{"formula": "alpha-Al2O3", "sg": "R-3c", "case": "C on Al's site next to Mg on Al's site, charge +2, spin 1, about C1 symmetry, nucleus: O with 4 Al at 1.88 to 2.05 Å, 4.47 Å from the atom with the most spin", "xc": "r2SCAN on HSE06 geometries", "remark": "in a test radical the isotropic part was over 25% off the all-electron value", "isotropic ¹⁷O hyperfine coupling a [MHz]": -18.2, "axial ¹⁷O hyperfine coupling b (A∥ = a + 2b) [MHz]": -17.3}